Computed values

Q: What does DFT-HSE06 give for AgIr2Cu (P4/mmm, tetragonal) (constrained to the RuIr2Cu lattice)?
A: The density of states within about 0.2 eV of the Fermi energy is 1.086 states/eV per atom and the average Fermi velocity is 4.147 10⁵ m/s.

Task: estimate the WC result for AgLiAl2Se4 (I-4, tetragonal).
Answer: conduction-band effective mass 0.18 m₀

Q: What does DFT-PBEsol give for L11 CuNi (remark: doubtful)?
A: The magnetic moment is 0.00 μB/atom.

Q: What does DFT-PBEsol give for PbZnHg2S4 (I-42m)?
A: The formation enthalpy is -0.36 eV/atom.

Q: What does MS-B86bl give for YScAu2Ge2 (P3m1, trigonal) (ε_biax = +1.6% in the (0001) plane)?
A: The strain energy per atom is 7.725 meV/atom and the ⟨σ_∥⟩ (tension positive) is 4.093 GPa.

Task: estimate the r2SCAN+rVV10 result for Mg2CdZnSe4 (I-42m, tetragonal).
Answer: computed direct band gap 2.182 eV

Q: What does HSE12 give for Ta3Ga2B2 (Immm, orthorhombic) (remark: doubtful: the cell and its end members may not have kept one structure)?
A: The enthalpy of mixing ΔH_mix from the Immm end members Ta3B4 and Ta3Ga4 is 225.2 meV/atom.

Q: What does SOGGA give for cuprite dicopper oxide (sheared by +4.5% between the [110] and [001] axes)?
A: The softest optical mode frequency at q = 0 (negative if unstable) is 58.63 cm^-1.

Task: estimate the DFT-PBEsol result for Ge5SSe3Te (R3m, rhombohedral) (remark: without LO-TO splitting).
Answer: highest phonon wavenumber at q = 0 (without LO–TO splitting) 234 cm^-1

Q: What does SevenNet-l3i5 (machine-learned potential) give for In2GaAl3P6 (P31m)?
A: The softest optical mode frequency at q = 0 (negative if unstable) is 88.40 cm^-1.

Task: estimate the DFT-HSE06 result for cubic boron arsenide.
Answer: computed energy band gap 1.82 eV
Experiment gives BAs (F-43m) a band gap of 1.82 eV (zincblende).

Task: estimate the r2SCAN+D3(BJ)-ATM result for LiLuRuH6 (F-43m, cubic).
Answer: softest optical mode frequency at q = 0 (negative if unstable) 162.7 cm^-1, average ε_∞ 5.268, directionally averaged long-wavelength refractive index 2.295 and linear birefringence (e-ray index minus o-ray index) 0.000

Task: estimate the DFT-HSE06 result for SnGe3C2 (P3m1, trigonal) (under 7.5 GPa).
Answer: computed energy band gap 0.00 eV

Q: What does PET-OMat-S (machine-learned potential) give for Ti3RePd2 (P4/mmm, tetragonal)?
A: The average volume per atom is 15.8 Å^3/atom.

Task: estimate the DFT-HSE06 result for Pb2Ge2STe3 (R3m, rhombohedral) (ε_biax = +3.6% in the (0001) plane) (remark: without LO-TO splitting).
Answer: highest phonon wavenumber at q = 0 (without LO–TO splitting) 190 cm^-1

Q: What does DFT (LDA) give for BaY (P-3m1)?
A: The average volume per atom is 38.1 Å^3/atom.

Task: estimate the DFT-PBEsol result for SrCa2O3 (P-3m1, trigonal) (under 2 GPa) (remark: without LO-TO splitting).
Answer: highest phonon wavenumber at q = 0 (without LO–TO splitting) 502 cm^-1

Q: What does DFT-r2SCAN give for MoPd4 (I4/m) (+2% biaxial strain in the (001) plane)?
A: The softest optical mode frequency at q = 0 (negative if unstable) is 135.7 cm^-1.

Q: What does vdW-DF give for Pt4AuCu (P4/mmm, tetragonal)?
A: The density of states within about 0.2 eV of the Fermi energy is 1.217 states/eV per atom.

Task: estimate the DFT-r2SCAN result for TiNb3C2P2 (P3m1, trigonal).
Answer: formation enthalpy -1.01 eV/atom

Q: What does r2SCAN+SOC give for Ti5Ir4Al (P4/mmm, tetragonal)?
A: The average volume per atom is 15.1 Å^3/atom.

Q: What does HSE12 give for TaCu3 (Pm-3m) (on the lattice of TaCo3)?
A: The softest optical mode frequency at q = 0 (negative if unstable) is 130.3 cm^-1.

Task: estimate the DFT-HSE06 result for Rb2CaCdAs2 (P-4m2, tetragonal).
Answer: computed direct band gap 1.316 eV

Task: estimate the MACE-MPA-0+D3(BJ) (machine-learned potential) result for HfOHI (R-3m, rhombohedral).
Answer: softest optical mode frequency at q = 0 (negative if unstable) 47.47 cm^-1

Q: What does PET-MAD-S 1.6 (machine-learned potential) give for ZnAlNO (Pmc21)?
A: The average volume per atom is 11.0 Å^3/atom.

Task: estimate the DFT-r2SCAN result for AcAgOTe (P4/nmm, tetragonal).
Answer: softest optical mode frequency at q = 0 (negative if unstable) 45.15 cm^-1

Q: What does DFT-r2SCAN give for LaSc2LuO6 (P3m1, trigonal)?
A: The softest optical mode frequency at q = 0 (negative if unstable) is 68.07 cm^-1, the average ε_∞ is 4.577, the directionally averaged long-wavelength refractive index is 2.139 and the linear birefringence (e-ray index minus o-ray index) is -0.056.

Q: What does PET-MAD-S 1.6 (machine-learned potential) give for NaHf2N3 (P-3m1) (-0.5% biaxial strain in the (0001) plane)?
A: The average volume per atom is 12.4 Å^3/atom.

Task: estimate the HSE12s result for MgCd2ZnSO3 (Pm, monoclinic) (under uniaxial strain of +0.8% in the [010] direction).
Answer: computed energy band gap 1.95 eV

Task: estimate the DFT-r2SCAN result for AgGaGeSe4 (I-4, tetragonal).
Answer: ρ_calc 5.266 g/cm^3, nearest-neighbor distance averaged over all atoms 2.426 Å, lattice constant a 5.834 Å, lattice parameter c 10.49 Å and average distance from the Ge site to its 4 nearest neighbors 2.381 Å
In the lab, AgGaGeSe4 (tetragonal, I-42d) shows a density of 5.389 g/cm³ (calculated from X-ray cell).

Q: What does DFT-r2SCAN give for CdMg4S4Se (I-4m2, tetragonal) (ε_biax = -1.5% in the (110) plane)?
A: The softest optical mode frequency at q = 0 (negative if unstable) is 53.03 cm^-1, the average ε_∞ is 4.164 and the directionally averaged long-wavelength refractive index is 2.041.

Task: estimate the GW (G0W0@HSE06) result for MgAl2Se4 (I-42m, tetragonal).
Answer: computed direct band gap 3.910 eV